DFT results

Formula & Space group & Case & Functional & Result & experiment \\
\hline
trigonal silver aluminum sulfide & P3m1 & -0.75% biaxial strain in the (11-20) plane & DFT (PBEsol) & frequency of the lowest Γ-point optical mode (negative values denote imaginary frequencies) 49.49 1/cm; mean clamped-ion dielectric constant 8.032; directionally averaged long-wavelength refractive index 2.834 & unstrained AgAlS2 (chalcopyrite, I-42d): refractive index 2.3 \\
cubic ScCu4Cd & F-43m & - & DFT (PBEsol) & ν_VRH 0.292; polycrystalline longitudinal sound velocity 5.113 km/s; transverse acoustic velocity vT in polycrystalline form 2.772 km/s; Debye temperature (elastic) 382.2 K & - \\